Calculations on Zr on Al's site in α-AlF3 (R-3c) with r²SCAN yield a shortest Zr–F separation, defect charge +1 of 1.99 Å, a Zr off-site displacement, q = +1 of 0.01 Å, a shortest Zr–F separation, defect charge 0 of 2.05 Å, a Zr off-site displacement, q = 0 of 0.00 Å, a shortest Zr–F separation, defect charge -1 of 1.96 Å and a Zr off-site displacement, q = -1 of 0.56 Å.
Calculations on a Zr-on-Ca substitution (Zr$_{Ca}$) in fluorite calcium fluoride with DD-RSH-CAM yield a shortest Zr–F separation, defect charge +2 of 2.11 Å, a Zr off-site displacement, q = +2 of 0.00 Å, a shortest Zr–F separation, defect charge +1 of 2.21 Å and a Zr off-site displacement, q = +1 of 0.00 Å.